Calculated properties

Bi2InSbTe6, neutral Te vacancy (next to 1 Bi and 2 Sb) in a sheet, 20-atom cell
functional: PBEsol+D3(BJ)
remark: doubtful
CBM depth below vacuum: 4.50 eV